Computed values

| compound | space group | system | method | remark | result |
|---|---|---|---|---|---|
| gas-phase dissociative ionization e⁻ + WO2(NMe2) → WO2 + NMe2⁺ + 2 e⁻ | - | - | PBE0-D3(BJ)//ωB97X-D3(BJ) | not checked against measurements; a ground state's spin is unsure; the ion is taken intact, though it has a lower isomer | thermochemical threshold Eth(0 K) 12.99 eV |
| a-InGaZnO4 (cooling rate 3 K/ps) | - | In atom (bonded to 5 O; to 4 O without the defect; 3.46 Å from the defect) at an O vacancy holding one H (charge -1; as H on metal; the missing O was bonded to 3 Ga; nearest metals Ga at 1.9 Å, Ga at 2.4 Å, Ga at 2.5 Å, Ga at 2.7 Å and Zn at 3.4 Å) | r2SCAN | not checked against measurements; a learned potential made the glass; it may ionize in a larger cell; metals trap two of the electrons, and in HSE06 such forms are almost never as stable as charge +1; without the cell's charged background, about 0.2 eV higher per unit of positive charge; with the core hole its sign may differ | ΔEB(In 1s, initial state) with respect to the pristine-film In average 0.12 eV; initial-state In 1s core-level binding energy shift relative to the same atom in the defect-free structure -0.55 eV |
| CH3N(C)CH2CH2N(C)CH3 adsorbed on the Al/Co termination of CoAl(110) | - | - | RPBE//rev-vdW-DF2 | the same calculation in rev-vdW-DF2 missed its lab check | formation energy referenced to gas-phase CH4, NH3 and H2 7.73 eV |
| substitutional Re on the B site (Re_B) in freestanding monolayer h-BN | - | - | rev-vdW-DF2 | depends on the cell's size; not checked against measurements | formation energy when neutral (from hcp Re and α-B) 8.90 eV |
| AlN(10-10), with one NH2 on each top Al and one H on each top N | - | band of the antisymmetric C-H stretch of CH3 bonded to N (the lower in wavenumber of 2 such; one mode per cell) at the reacting site after the step N-H* + Hf(NEtMe)4 → N-Hf(NEtMe)3* + HNEtMe, 0.9 nm² cell | r2SCAN+rVV10 | noisy force constants; the product may have lower forms | axial component of the bond's Cartesian interatomic force constant 26.7 eV/Å² |
| gaseous Se(OH)(OMe)⁺ | - | doublet, cation of: hydroxo(methoxo)selenium | ωB97X-D3(BJ) | - | ZPVE 1.520 eV; lowest vibrational frequency in the harmonic approximation 66 1/cm; maximum harmonic vibrational wavenumber 3743 1/cm |
| hexagonal La2O3 | P-3m1 | N on O's site next to a vacancy of La, charge +1, spin 1/2, on the O site with 4 La at a mean 2.39 Å, about C1 symmetry, nucleus: La with 7 O at 2.35 to 2.68 Å and 1 N at 3.24 Å, 3.24 Å from the atom with the most spin | HSE06 | - | net spin within the atom's Voronoi cell 0.004 electrons; integrated d spin density inside the atomic PAW sphere 0.001 electrons; f component of the site's PAW-sphere spin magnetisation 0.001 electrons |
| SiCl3F adsorbed on Si-terminated NiSi2(111) | - | - | r2SCAN+rVV10//rev-vdW-DF2 | the same calculation in rev-vdW-DF2 missed its lab check on binding energies | free energy of adsorption with harmonic vibrational contributions at 200 °C and 10 Pa 0.80 eV; free energy of adsorption with harmonic vibrational contributions at 300 °C and 10 Pa 1.04 eV; free energy of adsorption with harmonic vibrational contributions at 400 °C and 10 Pa 1.27 eV |
| diamond cubic Si | Fd-3m | C(i), charge +1, spin 1/2, about C2v symmetry, nucleus: C with 3 Si at 1.77 to 1.85 Å, part of the defect and with the most spin | DD-PBE0 on HSE06 geometries | - | isotropic ¹³C hyperfine coupling constant 42.4 MHz; axial component b of the carbon-13 hyperfine tensor (A∥ = a + 2b) 42.3 MHz; net spin within the atom's Voronoi cell 0.470 electrons |
| N2 as a molecular interstitial in an amorphous oxide with cation composition In:Ga = 3:1 | - | defect charge 0, in molecular form as N2, without metal–nitrogen bonding | r2SCAN | a learned potential made the glass | d_N–N 1.094 angstrom; maximum harmonic wavenumber ν̃_max of the defect atoms, host held fixed 2383 1/cm; mean Bader charge on those nitrogen atoms -0.05 e |
| Cu2O(100) surface bearing 5.6 bridging OH groups per nm², representing the native oxide of copper | - | Hf(NO3)4 adsorbed, A = 1.43 nm² per cell | r2SCAN+rVV10 | not checked against measurements | molecular adsorption energy (negative if bound) -1.90 eV |
| hydroxylated monoclinic HfO2(-111) surface (2.3 terminal OH/nm², 2.3 bridging OH/nm²) | - | F atom (bonded to Cl) of intact adsorbed ClF3, adsorbed at an areal density of 0.76/nm² | r2SCAN ΔSCF on r2SCAN+rVV10 geometries | not checked against measurements; partly dissociated, with a bond stretched by over 18%; at best metastable, as a reacted form is lower; less sure, as electrons probably drifted into a level that the hole pulls down | ΔBE(F 1s) vs. F bonded to Cl at 1.61 Å in ClF3(g) -5.67 eV; final-state (screening) part of the F 1s shift (relative to F bonded to Cl in gaseous ClF3, 1.61 Å from its heavy neighbour) -2.50 eV |
| rock-salt YAs | Fm-3m | r2SCAN structure | HSE06 | - | product of bulk resistivity and electron mean free path, ρ₀λ, for constant mean free path 128 ×10⁻¹⁶ Ω m² |
| CH3NC(CH3)O/Ru(10-11) adsorption system | - | - | rev-vdW-DF2 | - | Bader charge on the adsorbate (net) -0.71 e; ΔΦ upon adsorption (1 adsorbate per 0.93 nm²) -0.97 eV; maximum harmonic vibrational wavenumber of the adsorbate 3047 1/cm |
| CO on bare alpha-MoO3(010) | - | molecular adsorbate, areal density 0.77 nm⁻² | r2SCAN+rVV10 | electrons probably enter the slab's conduction band, so it's sensitive to the cell and method; at best metastable, as a reacted form is lower in r2SCAN+rVV10; a bond of the surface opens | Bader charge on the adsorbate (net, positive for electron loss) 1.29 e; vacuum energy level shift on adsorption -0.30 eV |
| wurtzite GaN | P63mc | Ti(i), charge +3, spin 1/2, about Cs symmetry, nucleus: Ga with 4 N at 1.83 to 2.21 Å, 1 Ti at 2.46 Å and 3 Ga at 2.63 to 2.72 Å, 2.46 Å from the atom with the most spin | HSE06 | the isotropic part lacks core polarization | ⁶⁹Ga isotropic hyperfine coupling -36.2 MHz; ⁶⁹Ga anisotropic hyperfine parameter b (A∥ = a + 2b) 11.9 MHz |